MoOI adsorbed on Mo(110) was studied in detailed balance with unit sticking on RPBE//rev-vdW-DF2 (remark: the same calculation in rev-vdW-DF2 missed its lab check on binding energies), where its base-10 logarithm of the desorption rate constant in s⁻¹ at 200 °C equals -32.6, its base-10 logarithm of the desorption rate constant in s⁻¹ at 300 °C equals -23.6 and its base-10 logarithm of the desorption rate constant in s⁻¹ at 400 °C equals -17.4.